Simulation summary

With PBEsol, we obtain for the amorphous phase of Co35Mo65 (quenched from the melt, started from a ferromagnetic spin configuration) (remark: a learned potential made the glass) a Co–Co distance of closest approach of 2.22 Å, a Co–Mo distance of closest approach of 2.26 Å and a Mo–Mo distance of closest approach of 2.36 Å.
With DD-PBE0 on HSE06 geometries, we obtain for the La_Hf defect in ferroelectric orthorhombic hafnia (charge 0, spin 1/2, about C1 symmetry, nucleus: Hf with 7 O at 2.03 to 2.27 Å, 4.01 Å from the atom with the most spin) (remark: a lower, rearranged state exists; the electron may be partly the host's own) a Voronoi spin population of the atom of 0.008 electrons.
With PBE0-D3(BJ)//ωB97X-D3(BJ), we obtain for the gas-phase dissociative ionization e⁻ + MgPh2 → MgPh⁺ + Ph + 2 e⁻ (remark: not checked against measurements) a reaction threshold energy from thermochemistry at 0 K of 9.53 eV.
Calculations on the C_Al–C_Al center in corundum (aluminum oxide) (charge -2, Ci symmetry, local vibrational mode: the 5th highest of 5) with r2SCAN yield a mode kinetic energy fraction on O at 1.31 Å from the defect C atom (higher value of 2 such neighbors) of 0.27, a fractional contribution to the mode's kinetic energy from the smaller contributor of 2 oxygen atoms 1.31 Å from the defect's carbon of 0.27, a proportion of the vibrational mode's kinetic energy carried by the other atom of the defect's C pair of 0.12, a fractional contribution of one of the defect's two carbon atoms to the kinetic energy of the mode of 0.12, a fractional contribution of a nearby aluminum atom to the kinetic energy of the mode (greater of 2 such contributions) of 0.07 and a fractional contribution of a nearby aluminum atom to the kinetic energy of the mode (lesser of 2 such contributions) of 0.07.
Calculations on the reaction H2* → 2 H* on Mo(321) precovered with 9.0 CO per nm² (1.11 nm² cell) with rev-vdW-DF2 (remark: this method missed its lab check on clean surfaces' barriers; the layer has a lower arrangement that the search missed; the search may have missed a lower arrangement of the layer) yield a transition-state energy relative to the adsorbed reactant of 0.20 eV, an E_TS relative to the gas-phase reactant of -0.07 eV and a transition-state energy relative to that on the clean surface, both referenced to the gas phase of 0.34 eV.
With r2SCAN on r2SCAN+rVV10 geometries, we obtain for a surface O atom (bonded to H and 2 Zr; 0.1 Å below the adsorbate-free surface's top heavy atom) beside reacted MeOH (split into CH3O (on Zr) and H (on O)) on clean monoclinic ZrO2(001) slab (surface coverage 0.93 nm⁻²) (remark: the surface is metastable, as it has a lower form; other products may be lower) a net Bader charge of the oxygen atom in the ground state of -1.31 e and a Bader atomic charge q(O) in the core-hole final state, hole charge counted of -0.85 e.
With rev-vdW-DF2, we obtain for the band of the symmetric Ru-C stretch of CH bonded to two C and Ru (mixed with the Ru-O stretch of OH bonded to Ru and Si; one mode per cell) at the reacting site before the step O-H* + O-Ru(C5H5)* → (O)2Ru* + CpH (earlier: RuCp2 binds at O-H and loses Cp as CpH) on amorphous SiO2 with 4.1 OH per nm² (1.5 nm² cell) (remark: such values missed their lab check in r2SCAN+rVV10; one small patch, and a learned potential made the glass; less sure, as it couples to atoms that were held) a wave number (harmonic) of 397 cm⁻¹.
With r2SCAN, we obtain for an O atom (bonded to 3 Ga; 3.94 Å from the defect) at interstitial H (charge +1; as a hydroxyl; nearest metals Zn at 2.4 Å, Ga at 2.6 Å, In at 2.7 Å, Ga at 2.9 Å and Ga at 3.3 Å) in amorphous InGaZnO_x (In/Ga/Zn molar ratio 1/4/1) (remark: such values missed their lab check; a learned potential made the glass) an electric quadrupole coupling constant C_Q of the O-17 nucleus of 4.87 MHz and an asymmetry η_Q of the quadrupole coupling tensor of 0.21.
Calculations on amorphous NbN with one added Ta atom (seeded in the largest open-volume sites and relaxed, site-averaged) with r2SCAN (remark: not checked against measurements; a learned potential made the glass; the glass settled further at some sites) yield an incorporation energy with respect to bulk Ta of 0.06 eV.
Calculations on the reaction Sn* + 2 Zn(CH3)2(g) → [2 Zn in Sn's place]* + Sn(CH3)4(g) at a top Sn atom (originally bonded to 5 O) on bare r-SnO2(110) (r = rutile) (1.29 nm² slab cell) with HSE06-D3(BJ)//r2SCAN+rVV10 (remark: not checked against measurements; sensitive to the slab's thickness) yield a conversion energy ΔE_conv of -2.08 eV.
Calculations on an O atom (neighbours Ga at 1.83 Å (which has 3 O), Ga at 1.86 Å (4 O), In at 2.31 Å (6 O); 2.58 Å from the defect) at an O vacancy holding one H (charge -1; as H on metal; the missing O was bonded to 1 In and 2 Ga; nearest metals Ga at 1.7 Å, In at 2.0 Å, Ga at 3.0 Å, Ga at 3.5 Å and Ga at 3.5 Å) in amorphous In-Ga oxide (In:Ga = 1:1) with HSE06 on r2SCAN geometries (remark: such values missed their lab check; a learned potential made the glass; it may ionize in a larger cell; metals trap two of the electrons, and in HSE06 such forms are almost never as stable as charge +1; includes a lasting rearrangement of the glass) yield an electric quadrupole coupling constant C_Q of the O-17 nucleus of 5.28 MHz and an asymmetry η_Q of the quadrupole coupling tensor of 0.38.
Calculations on a Zn atom (bonded to 3 O at 2.00 to 2.07 Å and 1 S at 2.56 Å; bonded to the added S; 2.7 Å into the amorphous InGaZnO4 from the interface) at an O vacancy with added S (charge 0; 1.5 Å into the amorphous InGaZnO4 from the interface) in a stack of amorphous SiO2 film on amorphous InGaZnO4 with HSE06 ΔSCF (remark: atoms' shifts narrowly missed their lab check; one small model of the interface) yield a Zn 2p XPS peak shift toward higher binding energy from the average position inside the amorphous InGaZnO4 before the defect is introduced of 0.40 eV.
With HSE06 on r2SCAN geometries, we obtain for an O atom (bonded to 1 In, 1 Ga and 1 Zn; 3.70 Å from the defect) at an O vacancy with one H 2.9 Å away (charge -1; as H on metal; the missing O was bonded to 2 In, 1 Ga and 1 Zn; the metals nearest to the vacant site are Ga at 1.4 Å, In at 2.0 Å, In at 2.2 Å, Zn at 2.4 Å and Ga at 3.2 Å) in amorphous InGaZnO_x (In/Ga/Zn molar ratio 3/1/1) (remark: such values missed their lab check; a learned potential made the glass; the structure isn't a minimum in HSE06; it may ionize in a larger cell; metals trap two of the electrons, and in HSE06 such forms are almost never as stable as charge +1) an electric quadrupole coupling constant C_Q of the O-17 nucleus of 5.59 MHz.
Calculations on N interstitial migration in cubic gold (space group Fm-3m) (rate-limiting transition state for 3D diffusion, N adjacent to 6 Au) with r2SCAN yield a nearest N–Au separation of 2.08 Å, a distance from N to the nearest ideal Au lattice site of 1.74 Å and a jump length λ of the nitrogen atom of 1.77 Å.
Calculations on the B(OH)2-OSi(OH)3 + HF2⁻ reaction in water (B–O cleavage, borosilicate glass cluster model) (with 2 extra explicit water molecules and 1 M etchant, via an associative route) with PBE0-D3(BJ)/SMD//B3LYP-D4 (remark: this method missed its lab check) yield a reactant-complex free energy at 25 °C, referenced to the free reactants of -2.1 kJ/mol, a G_rel of the 1st TS (forming B–F bond, 25 °C, zero at separated reactants) of 44.3 kJ/mol, a ΔG_IM relative to the sum of the isolated reactants (adduct intermediate, T = 25 °C) of 2.8 kJ/mol, a ΔG(separated reactants → TS2) for B–O bond cleavage with transfer of hydrogen at 25 °C of 38.0 kJ/mol and a ΔG(separated reactants → product complex) at 25 °C of -15.5 kJ/mol.
Calculations on an O atom (bonded to 3 In; 3.91 Å from the defect) at interstitial H (charge -1; as a hydroxyl; nearest metals Ga at 2.5 Å, In at 2.7 Å, In at 2.9 Å, In at 2.9 Å and In at 2.9 Å) in amorphous In-Ga-Zn oxide (In:Ga:Zn = 10:1:1) with LAK on r2SCAN geometries (remark: such values missed their lab check; a learned potential made the glass; metals trap two of the electrons, and in HSE06 such forms are almost never as stable as charge +1) yield an electric quadrupole coupling constant C_Q of the O-17 nucleus of 4.22 MHz.